First-principles data

Hf4Mn7Bi4 [P-3m1] | r²SCAN | density ρ: 10.30 g/cm^3 | formation energy ΔEcp relative to the most competing phases: 95 meV per atom | atomization energy per atom: 3.88 eV/atom | DOS(EF): 0.49 per eV per atom